[LAK on r²SCAN geometries] GaN (P63mc) at a doping level of 2.7×10²¹ cm⁻³ (6.25% substitution of Ga by Sc), neutral dopants arranged periodically, fixed undoped r2SCAN cell, without spin-orbit interaction (remark: not checked against measurements): calculated Eg (undoped host) = 2.704 eV, calculated Eg between filled and empty bands (doped supercell, sampled k-points) = 2.905 eV
[PBE0-D3(BJ) on r²SCAN+rVV10 geometries] amorphous Si40O70 (SiOₓ, x = 1.75), one triplet O2 molecule, lowest-energy site in one cell, centered 3.24 Å from the nearest atom of the pristine glass, shortest O–O contact 3.17 Å (remark: not checked against measurements; the glass is a bond-switching model; the search can miss sites where the gas takes an electron or reacts): dissolution energy (referenced to the free gas, negative if favorable) = -0.25 eV
[HISS] quartz (silica) (P3221, No. 154), K–C defect pair (K_i–C_O), net spin moment: 0 μB for charge +3, 1 μB for charge +2 (remark: it has rearranged away from the named sites; the same atoms are lower as another defect; the pair isn't bound at some charges; an unsure charge correction; such values missed their lab check): vertical photoluminescence energy for electron capture at charge +3 = 5.24 eV, vertical optical transition energy for hole ionization at q = +3 = 3.74 eV
[r²SCAN+rVV10] wurtzite GaN co-doped with Zn (8.33% of cation sites) and Zr (8.33% of cation sites), (0001)-oriented film at +2% biaxial strain, single Ga40Zn4Zr4N48 special quasirandom structure, lowest unconstrained polarization-switching path found for 48 formula units (remark: not checked against measurements): switching barrier Eb = 94.3 meV per formula unit
[r²SCAN+rVV10 on rev-vdW-DF2 geometries] clean rutile SnO2(110) slab, ordered monolayer of the thiol C6H5F9S (R-SH → RS* + H*, R = 1H,1H,2H,2H-perfluorohexyl, H* on a surface anion), molecules packed at 3.11 per nm², 2 to a cell (remark: this kind of calculation missed its lab check; sensitive to the slab's thickness; such changes were mostly too negative): vacuum level shift ΔE_vac on coating, excluding band bending = 0.09 eV
[r²SCAN+rVV10] pristine Ru(0001) slab, band of the C-H stretch of CH3 bonded to N (mixed with the antisymmetric C-H stretch of CH3 bonded to N; the 3rd highest in wavenumber of 7 such; one mode per cell) at the reacting site after the step Ta(NMe2)5 → Ta(NMe2)4* + NMe2*, slab model with a cell area of 1.0 nm² (remark: such values missed their lab check in r2SCAN+rVV10; the product may have lower forms): ν̃_harm = 3021 1/cm, anharmonic wavenumber estimated from a Morse potential = 2882 1/cm
[RPBE//rev-vdW-DF2] surface step Co(CO)2(ads) → Co(CO)(ads) + CO(ads) on Al/Co-terminated CoAl(110) with a preadsorbed AlCl coverage of 5.5 nm⁻², periodic surface cell of 0.91 square nanometres (remark: this method puts whole depositions too far uphill; the layer rearranges into a higher form than its reference, and a lower one may exist): surface reaction energy ΔE, each adsorbate in its own cell = -0.25 eV
[DFT-r2SCAN] monoclinic zirconium dioxide (P21/c, No. 14), substitutional Ag impurity at the Zr site (AgZr), μ_tot(q = +2) = 1 μB, μ_tot(q = +1) = 0 μB, q = +1 in a metastable atomic configuration (remark: the same atoms are lower as another defect; one charge would lose its carrier to a band; such values missed their lab check): effective vibrational energy ħΩ of the charge +2 state along the +2/+1 configuration coordinate = 27 meV, relaxation energy in charge state +1, from the equilibrium geometry of charge state +2 = 0.84 eV, Huang–Rhys factor in charge state +1, starting from the geometry of charge state +2 = 19, effective vibrational energy ħΩ of the charge +1 state along the +2/+1 configuration coordinate = 37 meV, emission FWHM at 0 K for electron capture in charge state +2 = 0.52 eV
[RPBE on r²SCAN+rVV10 geometries] shorted capacitor of polar (Pca21) Hf0.5Zr0.5O2 (001) on Ti-ended TiN(111) and under RuAl(110), 8 cation planes thick, ordered alloy, rock-salt TiN and CsCl-type RuAl strained to fit the film, abrupt single-domain model, polarization counted from cubic fluorite, polarized toward the top interface (remark: not checked against measurements): out-of-plane electric field in the film (negative when opposite to the polarization) = 4.5 MV/cm
[B3LYP-D4/C-PCM with 12 explicit outer waters] aqueous [FeBr(H2O)5]⁺, octahedral, quintet: average Fe–Br bond length = 2.744 Å, mean Fe–O(H2O) bond length = 2.168 Å, H-bond count with outer waters (solute as donor) = 9, no. of H-bonds accepted from outer H₂O = 7
[optB88-vdW on rev-vdW-DF2 geometries] bare CoSi2(111), ending in a Si-Co-Si trilayer, ordered monolayer of the amine C18H39N (R-NH2 → RNH2*, R = octadecyl), molecules packed at 5.47 per nm², 2 to a cell (remark: not checked against measurements; noisy by about 0.05 eV): substrate work function before coating = 5.31 eV
[DD-PBE0 on HSE06 geometries] 4H-SiC (P63mc), B on C's site next to Sc on Si's site, 4H polytype, charge -1, spin 1/2, on the hexagonal site of C and the quasi-cubic site of Si, about Cs symmetry, nucleus: B with 3 Si at 1.90 to 1.91 Å and 1 Sc at 2.15 Å, part of the defect and with the most spin: ¹¹B Fermi contact term A_iso = 39.4 MHz, ¹¹B anisotropic hyperfine constant b (A∥ = a + 2b) = 35.8 MHz, ¹¹B quadrupolar coupling constant CQ = 2.01 MHz, atomic spin population (Voronoi partitioning) = 0.536 electrons
[r²SCAN+rVV10] polar o-Hf0.5Zr0.5O2 co-doped on the cation sublattice with Sr (3.12%) and W (3.12%), at zero stress, one Hf15Zr15SrWO64 SQS realization, spatially uniform switching, roles of polar and spacer layers exchanged: mean anion displacement between the two polarization states, relative to the cations = 0.566 Å, effective anion charge averaged over the switching path = -1.96 e
[DFT-r2SCAN] Al_W at the (112)[1-10] symmetric tilt grain boundary in C11b WSi2, 0.82 nm² per solute atom (remark: not checked against measurements): E_seg at the most stable segregation site, relative to a substitutional site in bulk WSi2 (negative if bound) = -1.36 eV
[DFT-HSE06] Al8SbAs7 (F-43m), interstitial Na, an ordered alloy, with the pure elements as reservoirs (remark: a lower state may be missing; not checked against measurements): formation energy ΔEf with the Fermi level at the center of the bandgap = 0.69 eV, thermodynamically stable charge state at EF = E_VBM + Eg/2 = 1 e, E_form at the VBM (q = +1) = -0.14 eV
[r²SCAN molecular dynamics] (100)-oriented aluminum with 6.3 × 10¹⁴ chlorine atoms/cm² added to its bare surface, recoil ejection of AlCl2 from the surface, centre-of-mass kick of 2.807 eV on AlCl2 along the outward normal, anchored by 2 Al-Cl bonds, Al 1.81 Å under the highest atom, 1.27 nm² cell, 0 K, one trajectory, fragment defined as the kicked atoms plus attached ligands, excluding any that came off: magnetic moment within the departing fragment's atomic spheres at 23.28 fs = 0.00 μ_B, magnetic moment within the departing fragment's atomic spheres at 50.49 fs = 0.00 μ_B, magnetic moment within the departing fragment's atomic spheres at 97.24 fs = 0.00 μ_B, magnetic moment within the departing fragment's atomic spheres at 186.84 fs = 0.00 μ_B, magnetic moment within the departing fragment's atomic spheres at 330.98 fs = 0.00 μ_B
[vdW-DF2] SiH2Cl2 adsorbed on bare TaC(100), coverage 0.78 per nm², reacted: split into SiH2Cl (on C and Ta) and Cl (on Ta), 1 Si-Cl bond opened (remark: the same calculation in r2SCAN+rVV10 missed its lab check; other products may be lower): reactive adsorption energy from the gas (negative if exothermic) = -1.18 eV
[PBEsol ΔSCF on r²SCAN+rVV10 geometries] hydroxylated monoclinic HfO2(-111) surface (2.3 terminal OH/nm², 2.3 bridging OH/nm²), O atom (bonded to C, and to Hf of the surface; O-C 1.16 Å, O-surface Hf 2.50 Å) of intact adsorbed Co(CO)3(NO), coverage 0.76 × 10¹⁴ cm⁻² (remark: its lab check passed, but had no case like this; a bond of the surface opens): EB(O 1s) (adsorbate-free surface E_vac = 0, calibrated to one experimental line) = 538.33 eV, O 1s BE shift from the substrate signal = 2.99 eV
[PBEsol on r²SCAN geometries] dinickel silicide (Ni2Si) (Pnma, No. 62), La solute, chemical potentials bounded by the elemental phases or spontaneous vacancy formation, competing compounds not considered (remark: the same calculation in r2SCAN missed its lab check; this route is in doubt): equilibrium activation energy for diffusion by the Ni vacancy mechanism, relative to its most stable site (Ni-rich limit) = 4.74 eV, Q (V_Ni mechanism, equilibrium, Si-rich, from the most stable site) = 1.17 eV
[RPBE on rescaled r²SCAN geometries] platinum (Pt) (Fm-3m, No. 225), (311) cleavage, stepped cut, 2.79 × 9.24 Å cell (remark: not checked against measurements): relaxed work of separation W_sep for the lowest-energy structure found with r2SCAN (both surfaces combined) = 3.02 J/m^2
[G0W0@ωB97X-D3(BJ)//ωB97X-D3(BJ)] gaseous IrCp(PF3), name: (cyclopentadienyl)(trifluorophosphine)iridium (remark: not checked against measurements; a ground state's spin is unsure): binding energy of the occupied level numbered 7 from the HOMO, degenerate sets counted once = 9.8 eV, binding energy of the occupied level numbered 8 from the HOMO, degenerate sets counted once = 10.1 eV, binding energy of the occupied level numbered 9 from the HOMO, degenerate sets counted once = 10.4 eV, binding energy of the occupied level numbered 10 from the HOMO, degenerate sets counted once = 10.7 eV, binding energy of the occupied level numbered 11 from the HOMO, degenerate sets counted once = 11.2 eV, binding energy of the occupied level numbered 12 from the HOMO, degenerate sets counted once = 12.9 eV
[harmonic transition-state theory on optB88-vdW//rev-vdW-DF2] bromine transfer to the surface (MoBr4* → MoBr3* + Br*) on tetragonal MoSi2(112) with Si termination and an initial Si adatom density of 16.9 nm⁻², periodic surface cell of 1.24 square nanometres (remark: the same calculation in rev-vdW-DF2 missed its lab check on clean surfaces' barriers; the surface itself rearranges; the layer rearranges into a lower form than its reference; an adsorbed state may be short-lived; the layer has a lower arrangement that the search missed; the saddle has no imaginary mode on a rigid slab; counts from the reactant's rearranged layer; may be too fast, as any rise to the separated fragments isn't counted): log10 of the rate constant of the forward reaction in s⁻¹ at 200 °C = 10.9, log10 of the rate constant of the forward reaction in s⁻¹ at 300 °C = 11.2, log10 of the rate constant of the forward reaction in s⁻¹ at 400 °C = 11.4
[r²SCAN+rVV10] Zr adatom on free-standing monolayer 2H-MoTe2 (remark: the same atoms are lower as another defect; such values missed their lab check): trap level Et − Ev (+2/+1) = -0.04 eV, trap depth Ec − Et (+2/+1) = 1.21 eV, (+2/+1) charge transition level relative to the vacuum level = -5.11 eV, trap level Et − Ev (+1/0) = 0.77 eV, trap depth Ec − Et (+1/0) = 0.40 eV, (+1/0) charge transition level relative to the vacuum level = -4.30 eV
[DFT-r2SCAN] RhAl (Pm-3m), Zn migration by the vacancy mechanism, on Rh's site, paired with a vacancy of Rh: net atomic charge of Zn from Bader analysis, lowest-energy state = -0.43 e, magnetic moment of Zn in the lowest-energy state = 0 μ_B, defect relaxation volume in the ground state = -1.8 Å^3, d_min(Zn-Al) in the lowest-energy configuration = 2.60 Å, d_min(Zn-Rh) in the lowest-energy configuration = 2.91 Å